Simulation summary

| compound | symmetry | system | theory | remark | result |
|---|---|---|---|---|---|
| ScAlO3 perovskite | Pnma | (001) surface, 5.0 Å film | PBE | - | mean NN distance 1.893 angstrom; distance between the top and bottom atomic planes of the slab 4.075 angstrom; shortest interatomic distance 1.834 angstrom |
| TaMoN2 | Pmm2 | neutral O interstitial, 32-atom cell | PBE | - | mean density of states in a window of roughly ±0.4 eV centred on EF 0.394 states/eV per atom |
| Cd2 S1 Se3 Sn2 | R3m | neutral point defect Vac_Sn (next to 6 Se), 32-atom cell, from the pure elements | RPBE | doubtful: it includes the strain energy of another functional's geometry | formation enthalpy -0.3 eV |
| Al1 Ga1 In1 P3 | P3m1 | - | PBE | - | hole effective mass (harmonic mean over directions) 0.235 m0; shear modulus (VRH average) 41.52 GPa; Young's modulus E in the Hill approximation 104.4 GPa; second-order elastic constant C11 132.3 GPa; second-order elastic constant C12 42.97 GPa |